Computed values

[r2SCAN] orthorhombic Zr2Zn3Al3 in Pmmm: second-order elastic constant C44 = 87.6 GPa, second-order elastic constant C55 = 88.2 GPa, second-order elastic constant C66 = 91.4 GPa
[r2SCAN+rVV10] monoclinic C13H17NO4S in P2_1: number of 2p electrons per carbon atom in filled states = 2.8, C 2p-band center vs. VBM (occupied states) = -4.66 eV, number of 1s electrons per hydrogen atom in filled states = 0.7, H 1s-band center vs. VBM (occupied states) = -5.29 eV, number of 2p electrons per oxygen atom in filled states = 4.5, O 2p-band center vs. VBM (occupied states) = -4.18 eV
[r2SCAN+rVV10] orthorhombic Cu2HgSnTe2S2 in Fmm2: lightness (L*) = 63, CIELAB a* = -1, CIE 1976 b* coordinate = 1, C* = 1
[r2SCAN] tetragonal RuOF in P4_12_12: Ru 4d PDOS at EF (states/eV/Ru atom) = 0.054, O 2p PDOS at EF (states/eV/O atom) = 0.014, F 2p PDOS at EF (states/eV/F atom) = 0.004
[r2SCAN+rVV10] monoclinic Tl3BiS3 in P2_1/m: electron effective mass at 6° from the normal to the ab plane = 0.22 mₑ, electron effective mass along [010] = 0.50 mₑ, effective electron mass at 6° to the a direction = 0.82 mₑ
[r2SCAN] rhombohedral TiNbC in R-3m: ρ_calc = 6.17 g/cc
[r2SCAN shifted to the HSE06 gap + spin-orbit coupling] Sr2PbCdCl8 in P2/m: lowest photon energy with direct absorption coefficient α_dir ≥ 1 μm⁻¹ = 4.50 eV, calculated onset–gap separation (E_onset − E_gap) = 0.19 eV, lowest photon energy with direct absorption coefficient α_dir ≥ 10 μm⁻¹ = 4.57 eV, direct absorption coefficient at 589 nm = 0.00 per μm, ideal PCE at 0.5 μm absorber thickness (direct transitions only) = 0.0 %
[r2SCAN+U] monoclinic NaFe(SO4)F·2H2O in P2_1/m: average spin moment per Fe atom including induced moments = 4 μ_B
[r2SCAN+rVV10] triclinic C18H16N2O2S2 in P-1: electron DOS effective mass = 4.7 mₑ, Nc at 300 K = 2.5e+20 per cm³, energy separation to the next conduction band = 0.10 eV, mh* = 3.8 mₑ, effective hole mass for density of states calculations = 4.2 mₑ, valence-band effective DOS at 300 K = 2.2e+20 per cm³
[r2SCAN+U] triclinic Na7Fe3O8 in P-1: energy above hull (E_hull) = 1 meV per atom, ρ_calc = 3.13 g/cc
[r2SCAN shifted to the HSE06 gap] orthorhombic TlBa2LaCu2O7 in Pmm2: n∞ = 2.33, high-frequency dielectric constant = 5.41, real part of the complex refractive index at 589 nm = 2.55, optical anisotropy Δn in the long-wavelength limit = 0.171, birefringence Δn at 589 nm = 0.334, lowest photon energy with direct absorption coefficient α_dir ≥ 1 μm⁻¹ = 2.66 eV
[r2SCAN] orthorhombic NpO2(IO3) in Pna2_1: second-order elastic constant C11 = 123 GPa, second-order elastic constant C12 = 3.7 GPa, second-order elastic constant C13 = 6.8 GPa, second-order elastic constant C22 = 38.5 GPa, second-order elastic constant C23 = 35.5 GPa, second-order elastic constant C33 = 58.0 GPa
[r2SCAN+rVV10] Hg2TeS in I-42d: absorption cross section per unit volume of a small sphere in water from 400 to 700 nm = 12 μm²/μm³, absorption cross section per unit volume of a small sphere in water from 700 to 1350 nm = 2.7 μm²/μm³
[r2SCAN] CoNi2Cu in Pmmm: imaginary part of the interband dielectric function at 0.5 eV = 53, imaginary part of the interband dielectric function at 0.75 eV = 49, imaginary part of the interband dielectric function at 1 eV = 42, imaginary part of the interband dielectric function at 1.25 eV = 38, imaginary part of the interband dielectric function at 1.5 eV = 31, imaginary part of the interband dielectric function at 2 eV = 19
[r2SCAN] HfZr5Al3 in P63/mcm: N(EF) = 0.80 per eV per atom
[r2SCAN+rVV10] cubic HeAs2O3 in Fd-3m: CBM effective mass = 1.20 mₑ
[r2SCAN+U] orthorhombic SrCa2CrF8 in Pmmm: enthalpy of formation = -3.80 eV/atom
[r2SCAN] monoclinic La4Ni5Cu2 in P2/m: copper electric field gradient (Vzz) = 7.07 ×10²¹ V/m², copper electric field gradient (EFG) asymmetry parameter = 0.91, magnitude of e²qQ/h at the Cu site = 37.6 MHz, highest Cu NQR frequency = 21.3 MHz
[r2SCAN] orthorhombic AgZn6Ga in Amm2: silver electric field gradient (Vzz) = 1.05 ×10²¹ V/m², silver electric field gradient (EFG) asymmetry parameter = 0.16, gallium electric field gradient (Vzz) = 0.76 ×10²¹ V/m², gallium electric field gradient (EFG) asymmetry parameter = 0.16, magnitude of e²qQ/h at the Ga site = 3.16 MHz, highest Ga NQR frequency = 1.59 MHz
[r2SCAN] tetragonal La2Zn4Ga3Ge in P-4m2: second-order elastic constant C11 = 126 GPa, second-order elastic constant C12 = 42.4 GPa, second-order elastic constant C13 = 62.7 GPa, second-order elastic constant C33 = 123 GPa, second-order elastic constant C66 = 48.6 GPa
[r2SCAN] orthorhombic Ca3Ni2Sn3 in Cmcm: number of 3d electrons per nickel atom in filled states = 9.0, centre of gravity of the occupied Ni 3d states with respect to the Fermi energy = -1.59 eV, number of 5s electrons per tin atom in filled states = 1.6, centre of gravity of the occupied Sn 5s states with respect to the Fermi energy = -7.34 eV, number of 5p electrons per tin atom in filled states = 3.5, centre of gravity of the occupied Sn 5p states with respect to the Fermi energy = -2.21 eV
[r2SCAN + spin-orbit coupling] orthorhombic Ca2PbO4 in Pbam: spin-orbit-induced spin splitting in the valence band = 0.00 meV, valence-band spin-splitting coefficient α = 0.00 eV Å, magnitude of the conduction-band spin splitting = 0.00 meV, conduction band spin splitting parameter αc = 0.00 eV Å
[r2SCAN] orthorhombic TiGeO4 in Cmmm: second-order elastic constant C11 = 486 GPa, second-order elastic constant C12 = 1.9 GPa, second-order elastic constant C13 = 199 GPa, second-order elastic constant C22 = 523 GPa, second-order elastic constant C23 = 128 GPa, second-order elastic constant C33 = 546 GPa
[r2SCAN] tetragonal InSbO4 in I4_1md: CBM effective mass = 0.24 mₑ